Computed values

Formula & Symmetry & Method & Lowest Γ-point phonon frequency excluding acoustic modes (imaginary reported as negative) [cm^-1] \\
\hline
molybdenum(IV) selenide (MoSe$_{2}$) & P4$_{2}$/mnm, no. 136 & DFT-PBEsol & -46.76 \\